Calculated properties

crystal	system	theory	remark	share of the conduction band edge on Bi [%]	spin splitting of the conduction band edge (minority minus majority) [eV]
4H-SiC (P63mc) with Bi on 2.08% of the Si sites (1.0×10²¹ cm⁻³)	periodic array of neutral dopants, site beside 4 C (quasi-cubic), at the undoped r2SCAN lattice, site symmetry 3m, no spin-orbit coupling	LAK on r2SCAN geometries	not checked against measurements; another form is close in energy, and other methods may prefer it	5.8	0.036